Within SevenNet-0 (machine-learned potential), the (110) surface of Co (Fm-3m) (12.4 Å film) is found to have a surface energy of 2.3 J/m². In experiments on Co (Fm-3m), the mean surface energy is 1.95 J/m² (solid-vapour, near melting point).
A Pb-on-Al substitution in Al2AgCo (P4/mmm) (1 in 16) was studied in r2SCAN, where its density of states within about 0.4 eV of the Fermi energy equals 0.241 states/eV per atom, its near-EF spin polarization equals 11.08 %, its net spin magnetic moment per cell equals 5.379 μB and its largest single-site spin moment (m_max) equals 0.821 μB.
Al2InAs2Sb (Imm2) was studied in HSE06@PBE, where its calculated smallest valence-to-conduction band gap at the same k-point equals 1.207 eV.
CuRhCs4C4 (P-3m1) was studied in PBEsol, where its calculated smallest valence-to-conduction band gap at the same k-point equals 0.995 eV.
The (10-10) surface of ZrTi (P-3m1) (7.9 Å film) was studied in PBEsol, where its mean nearest-neighbor separation equals 2.864 angstrom, its slab thickness between the outermost nuclei equals 6.322 angstrom and its shortest interatomic contact equals 2.780 angstrom.
Mg3Pd (111) (Pm-3m) (9.6 Å film) was studied in LDA (remark: doubtful), where its density of states within about 0.2 eV of the Fermi energy equals 0.439 states/eV per atom.
The (110) surface of zinc-blende InSb (F-43m) (14.1 Å film) was studied in WC (remark: doubtful: it includes the strain energy of another functional's geometry), where its surface energy equals 0.4 J/m².
Within PBE, indium(III) phosphide (110) (8.4 Å film) is found to have a mean nearest-neighbor separation of 2.554 angstrom, a slab thickness between the outermost nuclei of 6.804 angstrom and a shortest interatomic contact of 2.544 angstrom.
Within r²SCAN+rVV10, the (100) surface of TiPdSi2 (Pmn21) (5.9 Å film) (remark: doubtful: it includes the strain energy of another functional's geometry) is found to have a surface energy of 1.5 J/m².
N substituting for O (site 2 of 4) in BaSrTi2O6 (Amm2) (8.33% N) was studied in PBE, where its unit-cell edge length a equals 3.919 angstrom, its b lattice parameter equals 7.920 angstrom, its cell length c equals 8.565 angstrom, its average of the 2 shortest interatomic distances from the doping site equals 1.996 angstrom and its atomic volume change ΔΩ/Ω0 equals 2.963 %.
Within r2SCAN, InScN2 (110) (P4/mmm) (9.1 Å film) is found to have a calculated smallest valence-to-conduction band gap at the same k-point of 0.954 eV.
Within PBEsol, ZnCdSeS (I212121) (remark: doubtful: it includes the strain energy of another functional's geometry) is found to have an alloy formation enthalpy from the P-4m2 parent compounds CdZnS2 and CdZnSe2 of 3.586 meV per atom.
beta-tungsten silicide (11-20) (7.6 Å film) was studied in HSEsol, where its vacuum work function equals 4.8 eV. Experimentally, WSi2 (I4/mmm) has a work function of 4.7 eV (300 K).
Within LDA, Bi3V6Sb (R3m) is found to have a V/N of 18 Å^3/atom.
Within HSE06@PBE, Cd3Zn3Mg2O8 (Pm) is found to have a calculated energy gap of 2.1 eV.
A neutral Ga-on-Sc antisite defect (site 1 of 2) in GaInSc2O6 (R3) (40-atom cell, from the pure elements) was studied in AM05 (remark: doubtful: it includes the strain energy of another functional's geometry), where its ΔEf equals 4.2 eV.